When Ti2Ru2C3N (Cmmm) is calculated with DFT (r2SCAN), the formation energy per atom is -0.3 eV per atom. We ran hybrid DFT (HSE06) on Sr₂N₂H (No. 15) and found that its formation energy per atom is -0.5 eV per atom.